Calculated properties

At the MS2 level, La4BiSbO4 (space group P4/mmm) (1 + 1 superlattice) (remark: doubtful) shows a density of states within about 0.4 eV of the Fermi level of 0.170 states/eV per atom.
At the DFT-PBEsol level, ScGaN2 (space group P4/mmm) shows a volume of 10 Å³/atom.
At the PBE+D3(BJ) level, an ultrathin sheet of bismuth sulfide (bilayer, parallel stacking, S above subsurface S) shows a lattice constant a of 4.001 Å, a mean distance to the nearest neighbour of 2.776 Å, a height between the outermost atoms of 15.81 Å and a spacing of the two layers' centres of 9.180 Å.
At the PET-OMat-S (machine-learned potential) level, NiCoFe2Mn2 (space group P4mm, No. 99) ((2,2) superlattice) shows a volume of 12 Å³/atom.
According to DFT-PBEsol, a sheet of WS2 (two layers, turned 180°, S over S) has an ionization energy of 5.5 eV.
According to HSE03, an ultrathin sheet of BiSbSeTe2 (bilayer, 180° twist, Te on top of Se) (remark: doubtful) has an ionization energy of 5.1 eV.
At the DFT (LDA) level, NiV6Si (space group Pm-3, No. 200) ((1,1) superlattice) (remark: doubtful: it includes the strain energy of another functional's geometry) shows an energy of formation of -0.3 eV/atom.
According to DFT-r2SCAN, an ultrathin sheet of gallium antimonide (two monolayers in the same orientation, antimony above antimony) has a work function of 4.5 eV.
At the PBE+D3(BJ) level, an ultrathin sheet of platinum dioxide shows an ionization energy of 7.0 eV.
According to LAK, RuMo2TiN2 (space group Imm2, No. 44) (remark: doubtful: it includes the strain energy of another functional's geometry) has an energy of formation of -0.5 eV/atom.
According to rev-vdW-DF2, ordered BeI0.5Br1.5 (space group Cm, No. 8) has a hole mass (harmonic mean over directions) of 2.246 m_e.
According to PET-OMat-S (machine-learned potential), Zn2AuAgCo4 (space group P21/m, No. 11) ((2,2) superlattice) has a bulk modulus of 136 GPa.